Simulation summary

P replacing Sc at the Σ3 (112) symmetric tilt boundary about [1-10] in Cu3Au-type Al<sub>3</sub>Sc, solute on the Sc site 0.5 Å away from the interface plane, boundary area of 1.64 nm² per solute atom by DFT-r2SCAN (remark: not checked against measurements; the solute relaxes over 1 Å off that site) → segregation energy relative to a substitutional site in bulk Al<sub>3</sub>Sc (negative = favorable segregation) -1.89 eV